Simulation summary

formula, space group, system, functional, remark, result, measured
B2Te2O9, P2/c, -, HSE06, -, computed band gap 4.24 eV, -
Sn₂HfS₄, #62, -, r2SCAN+rVV10, -, shear modulus 23 GPa; Young's modulus 57 GPa, -
Sc₄CuN₄, #139, -, r²SCAN, -, net magnetic moment 0.00 μB per atom, -
PbNi₂Dy₂, #127, -, r²SCAN, -, phonon-limited resistivity at 300 K along the best direction in r2SCAN 17.21 μΩ cm; ratio of the highest to the lowest resistivity by direction in r2SCAN 2.22; phonon-limited resistivity at 77 K by Ziman's formula in r2SCAN 5.53 μΩ cm; rise of the phonon-limited resistivity with temperature at 300 K in r2SCAN 0.345 % per K; Drude lifetime of the electrons at 300 K in r2SCAN 10.4 fs; plasma energy in r2SCAN 4.16 eV, -
CsZnP, Cmce, temperature: 300, r2SCAN+rVV10, -, lattice thermal conductivity in its best direction at 300 K by the Boltzmann equation in r2SCAN 1.77 W/(m K); mean lattice thermal conductivity with one isotope of each element at 300 K by the Boltzmann equation in r2SCAN 1.47 W/(m K); share of the heat-carrying phonons' scattering that is by four-phonon collisions at 300 K by the Boltzmann equation in r2SCAN 12.7 %; free path beyond which half of the heat is carried at 300 K by the Boltzmann equation in r2SCAN 11.7 nm; lattice thermal conductivity along a at 300 K by the Boltzmann equation in r2SCAN 0.89 W/(m K); lattice thermal conductivity along b at 300 K by the Boltzmann equation in r2SCAN 1.71 W/(m K), -
Sb2TeSe2, R-3m, (0001) surface, r2SCAN+rVV10, -, ionization potential 5.41 eV, -
CdAu₆Y₂(112) surface, #139, -, r²SCAN, -, surface energy 0.93 J/m², -
CsXeF₅, #62, -, DD-r2SCANH with spin-orbit coupling, -, computed band gap 7.34 eV, -
chalcopyrite MgSiAs2, I-42d, -, "HSE06, with r2SCAN's spin-orbit correction", -, computed band gap in the photodiode 1.77 eV, -
Sn₂As₃P, #55, -, strained cells' stresses (r2SCAN+rVV10), -, "longitudinal modulus, as AMSET was given it 47 GPa", -
Ir₂ZnSe₄, #227, temperature: 300, r2SCAN+rVV10, -, lattice thermal conductivity in its best direction at 300 K by the Boltzmann equation in r2SCAN 18.90 W/(m K); mean lattice thermal conductivity with one isotope of each element at 300 K by the Boltzmann equation in r2SCAN 19.46 W/(m K); share of the heat-carrying phonons' scattering that is by four-phonon collisions at 300 K by the Boltzmann equation in r2SCAN 4.0 %; free path beyond which half of the heat is carried at 300 K by the Boltzmann equation in r2SCAN 207.5 nm; lattice thermal conductivity along a at 300 K by the Boltzmann equation in r2SCAN 18.90 W/(m K); lattice thermal conductivity along b at 300 K by the Boltzmann equation in r2SCAN 18.90 W/(m K), -
Pt₄Pd₃Ti(116) surface, #139, -, r²SCAN, -, work function 5.11 eV, -
ZnHgCuAgBr₆, #5, -, DD-r2SCANH with spin-orbit coupling, -, computed band gap 3.09 eV, -
pyrochlore yttrium hafnate, #227, -, r²SCAN, the crystal is unstable, energy given off on taking up solid Si 0.14 eV per Si atom, -
vanadium(IV) oxide(M), -, temperature: 300, Boltzmann equation in r2SCAN+U, -, "mean width of the phonons, as a share of their frequency, at 300 K by the Boltzmann equation in r2SCAN+U 4.14 %; share of the lattice thermal conductivity that is tunnelling between modes at 300 K by the Boltzmann equation in r2SCAN+U 18.56 %", -
ThPdSn, F-43m, -, r²SCAN, -, net magnetic moment 0.00 μB per atom, -
BiNd₂O₂(101) surface, #139, -, GGA-PBEsol, -, surface energy 0.81 J/m², -
Sn₂InFeO₆, #146, -, "r2SCAN, for the best-conducting or the mean polarisation", -, energy of the lowest plasmon for the best-conducting or the mean polarisation 1.74 eV, -
LiYF4, I41/a, temperature: 100, HSE06, -, lattice thermal conductivity in its best direction at 100 K by the Boltzmann equation in HSE06 32.22 W/(m K); mean lattice thermal conductivity with one isotope of each element at 100 K by the Boltzmann equation in HSE06 28.27 W/(m K); share of the heat-carrying phonons' scattering that is by four-phonon collisions at 100 K by the Boltzmann equation in HSE06 1.4 %; free path beyond which half of the heat is carried at 100 K by the Boltzmann equation in HSE06 263.6 nm; lattice thermal conductivity along a at 100 K by the Boltzmann equation in HSE06 26.23 W/(m K); lattice thermal conductivity along b at 100 K by the Boltzmann equation in HSE06 26.23 W/(m K), -
orthorhombic iron disulphide, -, "temperature: 600, doping: 21", a constant relaxation time in r2SCAN with spin-orbit coupling, -, Seebeck coefficient with 10²¹ electrons per cm³ at 600 K from the bands alone -243 μV/K; Seebeck coefficient with 10²¹ holes per cm³ at 600 K from the bands alone 216 μV/K, -
molybdenum(III) iodide, #59, -, HSE06, -, computed least direct gap 2.65 eV; computed band gap with spin-orbit coupling 2.46 eV, -
RuCoSi₂, #4, -, r²SCAN, the magnetic order is undecided, net magnetic moment 0.00 μB per atom, -
magnesium aluminium oxide(10-10) surface, #148, -, r²SCAN, -, surface energy 1.51 J/m², "MgAl2O4 (spinel, Fd-3m): mean surface energy = 1.8 J/m² (surface enthalpy, derived indirectly, oxide melt solution calorimetry)"
TbMgB5O10, P21/c, -, "r2SCAN, Reuss's bound at 300 K", -, Reuss bulk modulus at 300 K by r2SCAN 150.8 GPa, -